DFT results

Formula, Space group, System, Functional, Remark, Result
wurtzite GaN, P63mc, "P on N's site next to a vacancy of N, charge +3, atom: N with 4 Ga at 1.88 to 2.03 Å, 3.2 Å from the defect", HSE06 ΔSCF on r2SCAN geometries, such values missed their lab check, ΔBE(N 1s) vs. defect-free bulk 1.34 eV
"hydroxylated monoclinic HfO2(-111), with 2.3 terminal OH and 2.3 bridging OH per nm²", -, "N atom (in C9H17HfN2; bonded to 2 C and Hf, and to Hf of the surface; one of 2 alike) of the adsorbed product of the step O-H* + HfCp(NMe2)3 → O-Hf(C5H5)(NMe2)2* + HNMe2, coverage 0.76 per nm²", HSE06 ΔSCF on r2SCAN+rVV10 geometries, not checked against measurements; the product may have lower forms, BE(N 1s) − BE(N 1s of N bound to 2 C and one Hf in gas-phase HfCp(NMe2)3) 0.18 eV
"dehydrated amorphous SiO₂ with strained, exposed Si sites and 1.4 free OH/nm²", -, "N atom (bonded to 3 Si, and to Si of the surface) of intact adsorbed trisilylamine, areal coverage of 0.69 per square nanometer", PBEsol ΔSCF on r2SCAN+rVV10 geometries, "not checked against measurements; one small patch, and a learned potential made the glass; the surface is metastable, as it has a lower form; at best metastable, as a reacted form is lower", N 1s BE shift from N with 3 bonded Si neighbors in SiH₃(NSi₂H₆) vapor 1.40 eV
β-Si₃N₄, -, "Cd at the Si position (Cd(Si)), charge -2, atom: N with 2 Si at 1.63 to 1.64 Å and 1 Cd at 2.07 Å, 2.1 Å from the defect", HSE06 ΔSCF on r2SCAN geometries, such values missed their lab check, N 1s binding energy shift with respect to the corresponding site in the pristine bulk -2.65 eV; N 1s XPS chemical shift vs. the mean of all nitrogen sites in the defect-free crystal -2.55 eV
bare α-Al2O3(0001), -, "N atom (in C2H6N; bonded to 2 C, and to Al of the surface) of the adsorbed product of the step SiMe3(NMe2) → SiMe3* + NMe2*, coverage 0.73 per nm²", PBEsol ΔSCF on r2SCAN+rVV10 geometries, not checked against measurements; the product may have lower forms, N 1s core-level shift relative to N bonded to 2 C and one Si in gas-phase SiMe3(NMe2) -2.31 eV
Si3N4 on the polar faces of GaN, -, N atom (bonded to 4 Si at 1.72 to 1.92 Å; 3.6 Å into the amorphous Si3N4 from the interface at the N face (000-1) of GaN) in a stack, r2SCAN ΔSCF on HSE06 geometries, atoms' shifts narrowly missed their lab check; one small model of the interface; includes this model's interface dipole, N 1s core-level shift with respect to the mean binding energy in the GaN interior 0.38 eV
unpassivated silicon (100) in the p(2×2) tilted-dimer structure, -, "N atom (bonded to 2 H and C, and to Si of the surface) of intact adsorbed aniline, areal coverage of 0.85 per square nanometer", HSE06 ΔSCF on r2SCAN+rVV10 geometries, not checked against measurements, N 1s core-level shift with respect to N bound to 2 H and C in gaseous aniline 1.32 eV
bare Ir(111), -, "N atom (in C2H6N; bonded to 2 C, and to Ir of the surface) of reacted Sn(NMe2)4 (split into C6H18N3Sn (on Ir) and C2H6N (on Ir)), coverage 0.98 per nm²", RPBE ΔSCF on r2SCAN+rVV10 geometries, not checked against measurements; other products may be lower, ΔBE(N 1s) relative to N bound to 2 C and Sn in TDMASn vapor after adding the pre-adsorption work function φ -0.45 eV
adsorbate-free W (110) facet, -, "N atom (in N2; bonded to N, and to 3 W of the surface; one of 2 alike) of reacted N2O (split into N2 (on W) and O (on W)), areal coverage of 0.88 per square nanometer", r2SCAN ΔSCF on r2SCAN+rVV10 geometries, not checked against measurements; other products may be lower, "ΔEB(N 1s) vs. N bonded to N in N₂O(g), Φ of the adsorbate-free surface added -5.17 eV; ΔBE_initial(N 1s) vs N bonded to N in gas-phase N₂O (adsorbate-free surface WF added) 0.24 eV; core-hole relaxation part of the work-function-corrected ΔEB(N 1s) w.r.t. N bound to a neighbouring N in gas-phase N₂O (adsorbate-free surface's φ added) -5.41 eV"
adsorbate-free Mo (110) facet, -, "N atom (in C5H15N2Si; bonded to 2 C and Si, and to Mo of the surface) of reacted SiMe2(NMe2)2 (split into C5H15N2Si (on Mo) and CH3 (on Mo)), areal coverage of 0.89 per square nanometer", r2SCAN ΔSCF on r2SCAN+rVV10 geometries, not checked against measurements; other products may be lower, "chemical shift of the nitrogen 1s binding energy relative to N with 2 C and one Si as neighbours in bis(dimethylamino)dimethylsilane vapour, with the surface's pre-adsorption work function added 0.09 eV; initial-state part of the N 1s shift (relative to N bonded to 2 C and Si in gaseous SiMe2(NMe2)2, after adding the adsorbate-free surface's work function) 2.69 eV; final-state (screening) part of the N 1s shift (relative to N bonded to 2 C and Si in gaseous SiMe2(NMe2)2, after adding the adsorbate-free surface's work function) -2.60 eV"
pseudomorphic Al₀.₂₅Ga₀.₇₅N/GaN(0001), -, N atom (bonded to 1 Al at 1.91 Å and 3 Ga at 1.95 Å; 5.1 Å from the defect's centre; 4.2 Å into the Al0.25Ga0.75N from the interface at the N face (000-1) of GaN) at an N vacancy (charge +1; 0.9 Å into the GaN from the interface at the N face (000-1) of GaN) in a stack, PBEsol ΔSCF on HSE06 geometries, atoms' shifts narrowly missed their lab check; one small model of the interface; the alloy is an ordered stand-in; includes this model's interface dipole, "N 1s binding energy shift referenced to the average in the interior of defect-free GaN 0.21 eV; N 1s core-level shift in the initial-state approximation, relative to the average for atoms inside the GaN in the absence of the defect 0.11 eV; final-state contribution to the N 1s binding-energy shift relative to the mean line inside defect-free GaN 0.10 eV"
bare TiN(100) surface, -, "N atom (bonded to 2 H, and to Ti of the surface) of intact adsorbed NH2, areal coverage of 0.86 per square nanometer", r2SCAN ΔSCF on r2SCAN+rVV10 geometries, not checked against measurements; the hole is probably overscreened in this small cell, "N 1s binding energy shift relative to N bonded to 3 H in gas-phase NH₃, with the work function of the adsorbate-free surface added -5.14 eV; core-hole relaxation component of the nitrogen 1s binding energy shift relative to N bonded to 3 H in an isolated NH₃ molecule, vacuum-aligned by adding the work function of the adsorbate-free slab -4.00 eV"